Simulation summary

Hf₂ZrS₄Se₂ [C2/m, #12]
functional: PBE+D3(BJ)
remark: doubtful
total (electronic + ionic) dielectric constant: 36.2

GeSnO₂ [Cm, #8]
functional: GGA-PBEsol
Voigt–Reuss–Hill shear modulus: 28.05 GPa
aggregate Young's modulus Y (VRH): 70.64 GPa